Simulation summary

SrPd₁₂ in I4/mmm, No. 139 by r²SCAN → Sr-4d N(EF) per eV per Sr atom 0.15, Pd-4d N(EF) per eV per Pd atom 1.50